DFT (r2SCAN) run on Ni2Mo3N6 (P63/mcm, No. 193) finished: volumetric mass density = 7.43 g cm⁻³, ΔE vs. competing phases = 87 meV/atom, E_coh per atom = 5.27 eV/atom, DOS(E_F) = 0.14 per eV per atom
DFT (r2SCAN) run on MgFeAs (P4/nmm) finished: bulk modulus = 92 GPa